orthorhombic SnZnTi (#65)
functional: DFT (r2SCAN)
DOS at E_F with SOC: 0.51 per eV per atom

trigonal Pb₂Ag₂YLa (#156)
functional: DFT (r2SCAN)
DOS at E_F with SOC: 0.12 per eV per atom